Calculated properties

According to PET-MAD-S 1.6 (machine-learned potential), Al<sub>3</sub>As<sub>2</sub>Sb (#156) (uniaxial ε_[0001] = +1.5%, ε<sub>⊥</sub> = 0) has an E<sub>strained</sub> − E<sub>unstrained</sub> of 2.198 meV per atom and a uniaxial stress (tension positive) of 1.858 GPa.